Computed values

- orthorhombic ordered Hg₀.₆Zn₀.₄Se₀.₂Te₀.₈ [Imm2, No. 44], neutral Hg-site vacancy (site 3 of 3), 30-site supercell: GGA-PBEsol calculated E_LUMO − E_HOMO 0.000 eV
- tetragonal ordered In₀.₅Ga₀.₂₅Al₀.₂₅N [P4̄2m, No. 111], neutral antisite Al on the In sublattice, 32-atom supercell, referenced to the pure elements: GGA-PBEsol formation enthalpy -2.79 eV
- WRhPt [I4mm]: PET-OMat-S (machine-learned potential) formation energy per atom -0.25 eV per atom
- rhombohedral C₂Mo₂V [R3̄m, No. 166]: HSE06 electronic density of states near the Fermi level (within about 0.2 eV) 0.413 states/eV per atom